Simulation summary

## MnP-type NiSi(010) / F (3.5 atoms/nm²) / MnP-type NiSi(010) stack, bottom-up layer sequence, 0° between close-packed rows
PBEsol + Landauer transport results
remark: the same calculation in r2SCAN missed its lab check on sharp joins of pure metals; an idealized interface
area-specific resistance: 1.48 fΩ m²
average reflection probability R: 45.7 %
ballistic Landauer conductance per unit area: 0.3095 ×10¹⁵ S/m²

## the Σ43 (335)[1-10] symmetric tilt grain boundary in fcc Ir
LAK + Landauer transport results
remark: the same calculation in r2SCAN missed its lab check
area-specific resistance: 0.625 fΩ m²
average reflection probability R: 54.8 %
ballistic Landauer conductance per unit area: 0.8764 ×10¹⁵ S/m²

## fcc Cu(111) / 4 atomic planes of fcc Ir(111) / fcc Cu(111) junction, bottom-up layer order, 13:12:13 surface meshes in the common cell, largest strain 2.1%, in-plane misorientation of close-packed rows 16° between layers 1 and 2 and 16° between layers 2 and 3, crystal axes of the two leads aligned
LAK + Landauer transport results
remark: the same calculation in r2SCAN missed its lab check on sharp joins of pure metals; an idealized interface
area-specific resistance: 0.580 fΩ m²
average reflection probability R: 39.2 %
ballistic Landauer conductance per unit area: 0.6764 ×10¹⁵ S/m²

## Σ3(77-8)/(-1-14)[1-10] asymmetric tilt GB in bcc W
PBEsol + SOC + Landauer transport results
remark: the same calculation in r2SCAN missed its lab check
area-specific resistance: 1.29 fΩ m²
average electron reflection coefficient, incident from the (77-8) grain: 50.1 %
average electron reflection coefficient, incident from the (-1-14) grain: 51.4 %
ballistic Landauer conductance per unit area: 0.3943 ×10¹⁵ S/m²

## bcc Ta(110) / C11b MoSi2(110) junction, bottom-up sequence, lattice matching 7:3 (surface cells), largest strain 1.6%, in-plane rotation of close-packed rows 6° per successive crystal
PBEsol + Landauer transport results
remark: the same calculation in r2SCAN missed its lab check on sharp joins of pure metals; an idealized interface; sensitive to the cell, as the crystal has few channels
area-specific resistance: 7.74 fΩ m²
1 − T̄ for electrons incident from the lower Ta (T̄ = mean transmission probability): 95.3 %
mean backscattering probability for electrons from the upper MoSi2: 31.5 %
ballistic Landauer conductance per unit area: 0.08193 ×10¹⁵ S/m²

## the asymmetric 48.2° grain boundary (5 -7 1)/(-1 -1 1) (Σ15) in fcc Cu
PBEsol + Landauer transport results
remark: the same calculation in r2SCAN missed its lab check
area-specific resistance: 0.229 fΩ m²
average electron reflection coefficient, incident from the (5 -7 1) grain: 22.3 %
average electron reflection coefficient, incident from the (-1 -1 1) grain: 19.1 %
ballistic Landauer conductance per unit area: 0.9029 ×10¹⁵ S/m²

## asymmetric 41° GB in hcp Ru with (1 0 -1 -2) of one grain parallel to (-1 6 -5 -16) of the other
LAK + Landauer transport results
remark: the same calculation in r2SCAN missed its lab check
area-specific resistance: 0.703 fΩ m²
average electron reflection coefficient, incident from the (1 0 -1 -2) grain: 55.1 %
average electron reflection coefficient, incident from the (-1 6 -5 -16) grain: 55.6 %
ballistic Landauer conductance per unit area: 0.7864 ×10¹⁵ S/m²

## fcc Cu(111) / L12 Al3Sc(111) junction, bottom-up sequence, lattice matching 16:3 (surface cells), largest strain 0.5%, in-plane rotation of close-packed rows 30° per successive crystal
PBEsol + Landauer transport results
remark: the same calculation in r2SCAN missed its lab check on sharp joins of pure metals; an idealized interface
area-specific resistance: 1.60 fΩ m²
1 − T̄ for electrons incident from the lower Cu (T̄ = mean transmission probability): 69.8 %
mean backscattering probability for electrons from the upper Al3Sc: 37.8 %
ballistic Landauer conductance per unit area: 0.3355 ×10¹⁵ S/m²